DFT results

DFT (r2SCAN) predicts that rock salt PbTe(001) surface (12.9 Å thick film) has an ionization potential of 4.67 eV. Experiment gives PbTe (Fm-3m) an ionisation energy of 5 eV (sum of gap and electron affinity).

r²SCAN+rVV10 gives the point defect As_Ge (site 2 of 5) in ordered Sn₀.₅Ge₀.₅ (Imm2) (As doping level: 20%) an electronic DOS in a window of about ±0.4 eV centered on the Fermi energy of 0.263 states/eV per atom.

DFT (PBE) predicts that a slab model of the (10-10) surface of Pt₂Al₃ (thickness ≈ 11 Å, Ti substituted for the outermost Al) has an electronic DOS in a window of about ±0.2 eV centered on the Fermi energy of 0.558 states/eV per atom.

GFN1-xTB (tight binding) gives the point defect W_Mo in NbMoS₂Se₂ (P3m1) (1 of 4 replaced) (remark: doubtful: it relaxed to a cell whose proportions differ from the given one's by over 8%) an electronic DOS in a window of about ±0.4 eV centered on the Fermi energy of 0.529 states/eV per atom.